Calculations on ordered Hg0.25Cd0.75S in P-43m, No. 215 with r²SCAN+rVV10 yield a modulus of elasticity in shear of 15 GPa and a tensile modulus of 42 GPa.

With HSE06, we obtain for MgGa2Se2Br2 in R-3m, No. 166 a calculated band gap of 2.46 eV.

With r2SCAN, we obtain for AlGe2 in Pmma an average volume per atom of 20.7 Å³/atom.

Calculations on MoReN in P6_3mc, No. 186 with PBEsol yield a bulk modulus of 385 GPa.

With HSE06, we obtain for Cs5GeSb2As in Pnma, No. 62 a calculated band gap of 1.12 eV.

Calculations on Au5CdSi in P4/mmm, No. 123 with r2SCAN yield a total magnetic moment per atom of 0.00 μB per atom.

With r²SCAN+rVV10, we obtain for the (001) CsAu2 surface in Immm, No. 71 a work function Φ of 3.32 eV.

Calculations on the (221) YPb3 surface in Pm-3m, No. 221 with r2SCAN yield a γ_surf of 0.46 J/m2.

Calculations on ordered Mg0.75Zn0.25S in P-43m, No. 215 with DD-r²SCANH with spin-orbit coupling yield a difference between the lowest direct and fundamental band gaps (E_dir − Eg) in DD-r2SCANH of 0.00 eV.

With r2SCAN, we obtain for the (001) CoNi surface in Pmma, No. 51 a γ_surf of 2.39 J/m2.

Calculations on Mg2Hf2OHF13 in P1, No. 1 with BSE on r²SCAN yield a X-ray linear dichroism (XLD) at the oxygen K edge of 21.32 Mb and a BSE depth of the lowest-energy O K-edge XAS peak below the CBM of 8.4 eV.

With r2SCAN, we obtain for ordered Sn0.25Ge0.75B3 in Imm2, No. 44 an E_f of 0.03 eV/atom.